BeHCl (Cmc2$_{1}$, #36) by r2SCAN+rVV10 => mean Bader charge on beryllium atoms 1.69 e, mean Bader charge on hydrogen atoms -0.84 e, mean Bader charge on chlorine atoms -0.86 e